At the transition-state theory on optB88-vdW//r2SCAN+rVV10 (no better than guessing on published processes) level, the initial uptake of tricarbonyl(trimethylenemethane)ruthenium after the inhibitor 3-hexyne (100 Pa; a full layer wherever it stays) on clean Co(0001) compared with amorphous SiO2 with an OH density of 4.1 nm⁻² (at 10 Pa precursor) (remark: r2SCAN+rVV10 missed its lab check on sticking probabilities; first steps on ideal surfaces, not a film's selectivity; one patch of a glass that a learned potential made; the limits are for a further step that takes 1 s or no time; the reference surface relaxed to a lower form; the slab has a lower form; this approach missed its lab check on selectivity; uptake on Co(0001) is rough) shows a lower bound on log10(r_uptake on Co(0001) / r_uptake on SiO2) at 250 °C of -19.2, a lower bound on log10(r_uptake on Co(0001) / r_uptake on SiO2) at 350 °C of -16.2, an upper bound of log_10(r_Co(0001)/r_SiO2), r = uptake rate, at 250 °C of -16.9 and an upper bound of log_10(r_Co(0001)/r_SiO2), r = uptake rate, at 350 °C of -12.3.